Simulation summary

Compound & Space group & Method & Formation energy from the elements [eV/atom] \\
\hline
MgHfZrN3 & Imm2, no. 44 & r2SCAN & -1.74 \\